Calculated properties

r2SCAN meta-GGA predicts that AgHgVO₄ (space group C2, #5) has a net magnetization of 0.00 Bohr magnetons per atom.
r2SCAN meta-GGA gives CsCdInTe₃ (space group Cmcm, #63) a net magnetization of 0.00 Bohr magnetons per atom.